## cubic boron monoarsenide, Bi_B center, charge +2, atom: Bi with 4 As at 2.51 Å, part of the defect
HSE06 ΔSCF on r2SCAN geometries results
remark: such values missed their lab check, which had only other elements; one k-point can split like atoms by about 0.3 eV; the frozen core may make Bi's shifts too large
Bi 4f core-level binding energy shift relative to substitutional Bi on the B site in charge state 0: 1.90 eV

## a-InGaZnO4 terminated by OH at an areal density of 6.9 nm⁻², band of the Si-C stretch of CH3 bonded to Si (mixed with the rock of CH3 bonded to Si; 2 modes per cell) at the reacting site after the step O-H* + O-SiMe2(NMe2)* → (O)2SiMe2* + HNMe2 (earlier: SiMe2(NMe2)2 binds at O-H and loses NMe2 as HNMe2), cell covering 1.2 square nanometres
GGA-PBEsol results
remark: one small patch, and a learned potential made the glass; the product may have lower forms
average bond length for the stretching mode: 1.875 Å

## β-gallium sesquioxide [No. 12], Ti_Ga center, charge 0, spin 1/2, on the Ga site with 6 O at a mean 2.00 Å, about Cs symmetry, nucleus: O with 2 Ga at 1.84 Å and 1 Ti at 1.96 Å, 1.96 Å from the atom with the most spin
PBEsol on HSE06 geometries results
Fermi contact hyperfine coupling a_iso of ¹⁷O: 1.15 MHz
axial component of the ¹⁷O hyperfine tensor, (A∥ − A_iso)/2: 0.87 MHz
¹⁷O quadrupolar coupling constant CQ: 4.72 MHz
Voronoi spin population of the atom: -0.005 electrons

## (Zr_Mg)_1(Li_Mg)_2 in rock-salt MgO, 16-f.u. cell, stress-free monoclinic Cm phase, most stable ordering found, pseudocubic frame with a ≤ b ≤ c
r2SCAN+rVV10 results
remark: not checked against measurements
lattice parameter along the a axis: 4.208 Å
unit-cell dimension b: 4.219 Å
c: 4.224 Å
Vf.u.: 18.75 Å3

## P3̅m1 HfS2 with Re at 6.2×10²⁰ cm⁻³ on 4.17% of Hf sites, layered bulk, neutral dopants in a periodic supercell, undoped r2SCAN+rVV10 lattice parameters, without SOC
LAK on r2SCAN+rVV10 geometries results
remark: not checked against measurements; other states lie between the host-like edges
calculated shift in bandgap energy from the undoped to the doped crystal (host-like band edges): -0.013 eV

## amorphous HfO2 with 6.7 OH per nm², surface O atom (bonded to H and 2 Hf, and to Ta of the adsorbate; 2.4 Å below the adsorbate-free surface's top heavy atom) beside intact adsorbed TaF5, coverage 0.84 per nm²
r2SCAN ΔSCF on r2SCAN+rVV10 geometries results
remark: its lab check passed, but had no case like this; one small patch, and a learned potential made the glass
O 1s BE (vs. E_vac of the adsorbate-free surface, one-point calibration to experiment): 536.95 eV
O 1s chemical shift referenced to the substrate's own O 1s line: 2.61 eV
initial-state contribution to the O 1s core-level shift relative to the substrate peak: 1.62 eV
O 1s XPS shift due to final-state effects, measured from the substrate's own peak: 0.99 eV

## Si [Fd-3m], interstitial Mn at the Lomer edge dislocation, Burgers vector 1/2⟨110⟩, line along ⟨110⟩, glide plane (001), core structure: 5/7 ring, one defect per 15.4 Å of line
r²SCAN results
remark: the crystal between the cell's cores is strongly sheared
dNN(Mn) at the dislocation core, q = 0: 2.51 Å
Loewdin partial charge of the manganese atom at the dislocation core, for overall defect charge 0: 0.90 e
Hirshfeld-projected atomic moment of manganese at the dislocation core for defect charge 0: 3.72 μ_B
distance from the dislocation core center to the most stable site, q = 0: 2.0 Å
excess Voronoi volume, in the undecorated dislocation core, of the lowest-energy site for defect charge 0: 12.8 %

## α-aluminum(III) oxide, Zn_Al–La_Al complex, charge 0, spin 1/2, about C1 symmetry, nucleus: O with 3 Al at 1.85 to 1.97 Å, with the most spin
HSE results
site-projected net spin of p character (PAW sphere): 0.473 electrons